Computed values

With harmonic transition-state theory on rev-vdW-DF2, we obtain for the reaction Mo(PhEt)2* → Mo(cyclo[C(CHCH3)CHCHCHCHCH])(PhEt)* + H* on Mo(110) precovered with 4.6 H per nm² (1.75 nm² cell, PhEt: ethylbenzene) (remark: this method missed its lab check on clean surfaces' barriers; any barrier to entering the layer is left out; may be too fast, as any rise to the separated fragments isn't counted) a log10 of the reaction probability per collision from the gas (300 °C, if the layer doesn't block it) of 0.0.
Calculations on CH3CH(CH3)OH(ads) → CH3CH(CH2)OH(ads) + H(ads) on Ir(111) at a F precoverage of 11.6 nm⁻² (1.03 nm² cell) with harmonic transition-state theory on rev-vdW-DF2 (remark: this method missed its lab check on clean surfaces' barriers; any barrier to entering the layer is left out; may be too fast, as any rise to the separated fragments isn't counted) yield a log10 of the reaction probability per collision from the gas (300 °C, if the layer doesn't block it) of 0.0.